Computed values

## interstitial carbon at the (101)/[010] symmetric tilt boundary in θ-phase CuAl₂, most stable interstitial site, one solute atom per 0.92 nm²
r²SCAN results
remark: not checked against measurements; a lower structure of the clean boundary exists
segregation energy relative to an interstitial site in bulk CuAl₂ (negative = favourable): -0.64 eV